Calculated properties

[r²SCAN] CsCl-type AuZn(211) surface: surface energy = 0.91 J/m2